* La4LuSc3O12 (space group P-1, no. 2): HSE06 calculated density 6.448 g/cc, mean NN distance 2.160 Å, unit-cell parameter a 5.696 Å, lattice constant b 5.851 Å, lattice constant c 8.171 Å, average distance from Lu to its 6 nearest neighbors 2.192 Å
* Ca2MgNAs (space group P4/mmm, no. 123): r2SCAN E_f -1.17 eV atom⁻¹